{"formula": "2H-tungsten(IV) selenide", "case": "Ta incorporated on the W sublattice adjacent to N incorporated on the Se sublattice, 2H structure with measured lattice constants, Cs-symmetric defect in charge state -1", "xc": "DFT-HSE06", "average distance between the defect N atom and 2 neighboring W atoms [Å]": 1.998}